DFT results

| Crystal | Case | Theory | Remark | Equilibrium charge state over the entire bandgap of amorphous InGaZn4O7 [e] |
|---|---|---|---|---|
| substitutional Al on an Zn site near the amorphous Al2O3/amorphous InGaZn4O7 interface | a-InGaZn4O7 side of interface 1, d = 6.7 Å | DFT-HSE06 | one site in one model; shallow levels aren't counted | 1 |